{"formula": "ThCm₂O₅", "sg": "R3̄m, no. 166", "xc": "DFT (r2SCAN)", "enthalpy of formation [eV atom⁻¹]": -3.74}
{"formula": "RbF·2H₂O", "sg": "Ama2, no. 40", "xc": "r2SCAN+rVV10", "enthalpy of formation [eV atom⁻¹]": -1.52}
{"formula": "Mo2NH", "sg": "I41/amd", "xc": "DFT (r2SCAN)", "enthalpy of formation [eV atom⁻¹]": -0.20}
{"formula": "strontium metavanadate", "sg": "I4/mmm, no. 139", "xc": "r2SCAN+rVV10", "enthalpy of formation [eV atom⁻¹]": -2.65}
{"formula": "SmAl2Ge2", "sg": "P-3m1", "xc": "DFT (r2SCAN)", "enthalpy of formation [eV atom⁻¹]": -0.52}
{"formula": "HfMn₆Sn₆ intermetallic", "sg": "P6/mmm, no. 191", "xc": "DFT (r2SCAN)", "enthalpy of formation [eV atom⁻¹]": -0.10}
{"formula": "NiCu2ZnSb2", "sg": "R3m", "xc": "DFT (r2SCAN)", "enthalpy of formation [eV atom⁻¹]": -0.08}
{"formula": "TbCd₂ intermetallic", "sg": "P6/mmm, no. 191", "xc": "DFT (r2SCAN)", "enthalpy of formation [eV atom⁻¹]": -0.39}
{"formula": "Na₁₁HgMo₄F₂₂ (sodium mercury molybdenum fluoride)", "sg": "P1̄, no. 2", "xc": "r2SCAN+U", "enthalpy of formation [eV atom⁻¹]": -2.79}
{"formula": "potassium thioantimonate", "sg": "Cmc2₁, no. 36", "xc": "DFT (r2SCAN)", "enthalpy of formation [eV atom⁻¹]": -1.07}
{"formula": "NaLiCl2", "sg": "P41212", "xc": "DFT (r2SCAN)", "enthalpy of formation [eV atom⁻¹]": -2.06}
{"formula": "Rb2InH3", "sg": "P-3m1", "xc": "HSEsol", "enthalpy of formation [eV atom⁻¹]": -0.17}